Simulation summary

compound  symmetry  system  theory  remark  result
cubic AuGa₂  Fm-3m  (111) surface plane, film thickness 7.0 Å  r²SCAN  -  avg. NN distance r_NN 2.613 angstrom; z_max − z_min of the slab's atomic positions 5.038 angstrom; closest atom–atom distance 2.601 angstrom
triclinic Mg₂O₇Ta₂  P-1  (010) surface plane, film thickness 15.4 Å  HSE  -  avg. NN distance r_NN 1.912 angstrom; z_max − z_min of the slab's atomic positions 14.25 angstrom; closest atom–atom distance 1.825 angstrom
tetragonal MnSc₂Si₂Ti  P-4m2  (001) surface plane, film thickness 21.1 Å  GGA-PBEsol  -  avg. NN distance r_NN 2.598 angstrom; z_max − z_min of the slab's atomic positions 18.74 angstrom; closest atom–atom distance 2.529 angstrom
Zr2N2Te  P63/mmc  (11-20) surface, 3.7 Å film  r²SCAN  -  avg. NN distance r_NN 2.219 angstrom; z_max − z_min of the slab's atomic positions 3.109 angstrom; closest atom–atom distance 2.027 angstrom
monoclinic HfS₂SnTe₂  P2/m  2D sheet, 1L  r2SCAN+D3(BJ)  -  avg. NN distance r_NN 2.661 angstrom; separation of the outermost nuclei along the surface normal 3.768 angstrom; unit cell dimension a 3.763 angstrom; lattice parameter b 6.720 angstrom
orthorhombic O₄TiV  Imm2  (010) surface plane, film thickness 3.8 Å  GGA-PBEsol  -  avg. NN distance r_NN 1.797 angstrom; z_max − z_min of the slab's atomic positions 2.221 angstrom; closest atom–atom distance 1.700 angstrom
ScZrSe  P4/nmm  (100) surface, 11.3 Å film  r²SCAN  -  avg. NN distance r_NN 2.717 angstrom; z_max − z_min of the slab's atomic positions 9.824 angstrom; closest atom–atom distance 2.630 angstrom
rhombohedral zirconium(IV) selenide  R-3m  2D sheet, 3 layers thick  HSE06+D3  -  avg. NN distance r_NN 2.683 angstrom; separation of the outermost nuclei along the surface normal 15.99 angstrom; avg. interlayer spacing 6.430 angstrom
rhombohedral aluminium  R-3m  (0001) surface plane, film thickness 14.0 Å  r²SCAN  -  avg. NN distance r_NN 2.820 angstrom; z_max − z_min of the slab's atomic positions 11.67 angstrom; closest atom–atom distance 2.820 angstrom
tetragonal Rh₅Ta₄  I4/mmm  (100) surface plane, film thickness 12.6 Å  r²SCAN  -  avg. NN distance r_NN 2.601 angstrom; z_max − z_min of the slab's atomic positions 11.48 angstrom; closest atom–atom distance 2.520 angstrom
orthorhombic PdPtSi  Amm2  (010) surface plane, film thickness 14.9 Å  r²SCAN  -  avg. NN distance r_NN 2.406 angstrom; closest atom–atom distance 2.279 angstrom
rhombohedral C₄HfMoZr₂  R3m  (11-20) surface plane, film thickness 8.1 Å  r²SCAN  -  avg. NN distance r_NN 2.139 angstrom; z_max − z_min of the slab's atomic positions 6.514 angstrom; closest atom–atom distance 1.906 angstrom
cubic SrTl₃  Pm-3m  (111) surface plane, film thickness 16.9 Å  r²SCAN  doubtful: the cells may differ in a second way, such as a distortion that only some of them made, so their differences needn't come from the stated change  avg. NN distance r_NN 3.389 angstrom; z_max − z_min of the slab's atomic positions 14.55 angstrom; closest atom–atom distance 3.360 angstrom
cubic AlTaTiW  F-43m  (110) surface plane, film thickness 4.5 Å  r²SCAN  -  avg. NN distance r_NN 2.658 angstrom; z_max − z_min of the slab's atomic positions 2.542 angstrom; closest atom–atom distance 2.633 angstrom
rhombohedral C₃Hf₂NTi₂  R-3m  (11-20) surface plane, film thickness 4.7 Å  r²SCAN  -  avg. NN distance r_NN 2.140 angstrom; z_max − z_min of the slab's atomic positions 3.242 angstrom; closest atom–atom distance 2.036 angstrom
BaSrCa2Sb2O  I4mm  (100) surface, 4.8 Å film  r²SCAN  -  avg. NN distance r_NN 2.712 angstrom; z_max − z_min of the slab's atomic positions 4.720 angstrom; closest atom–atom distance 2.274 angstrom
monoclinic AgIIn₂Te₃  Cm  (010) surface plane, film thickness 4.4 Å  GGA-PBEsol  -  avg. NN distance r_NN 2.663 angstrom; z_max − z_min of the slab's atomic positions 4.236 angstrom; closest atom–atom distance 2.605 angstrom
hexagonal Mo₂Ru₃W  P-6m2  (11-20) surface plane, film thickness 4.1 Å  r²SCAN  -  avg. NN distance r_NN 2.520 angstrom; z_max − z_min of the slab's atomic positions 2.538 angstrom; closest atom–atom distance 2.453 angstrom
orthorhombic Hg₂MgSe₃  Imm2  (010) surface plane, film thickness 12.9 Å  HSE  -  avg. NN distance r_NN 2.593 angstrom; z_max − z_min of the slab's atomic positions 11.00 angstrom; closest atom–atom distance 2.565 angstrom
trigonal AgCl₆CsSn  P312  (11-20) surface plane, film thickness 10.2 Å  GGA-PBEsol  -  avg. NN distance r_NN 2.502 angstrom; z_max − z_min of the slab's atomic positions 10.50 angstrom; closest atom–atom distance 2.322 angstrom
BaMgF4  Cmc21  (010) surface, 21.9 Å film  HSE  -  avg. NN distance r_NN 2.080 angstrom; z_max − z_min of the slab's atomic positions 20.31 angstrom; closest atom–atom distance 1.928 angstrom
monoclinic Ni₇Zn₃  C2/m  (100) surface plane, film thickness 12.4 Å  GGA-PBEsol  -  avg. NN distance r_NN 2.434 angstrom; z_max − z_min of the slab's atomic positions 11.12 angstrom; closest atom–atom distance 2.375 angstrom
monoclinic La₃PSe₂  C2/m  (010) surface plane, film thickness 12.7 Å  r²SCAN  -  avg. NN distance r_NN 2.964 angstrom; z_max − z_min of the slab's atomic positions 10.77 angstrom; closest atom–atom distance 2.911 angstrom
HfTaS2Se2  Cm  sheet, 2 layers  r2SCAN+D3(BJ)  -  avg. NN distance r_NN 2.531 angstrom; separation of the outermost nuclei along the surface normal 9.387 angstrom; avg. interlayer spacing 6.097 angstrom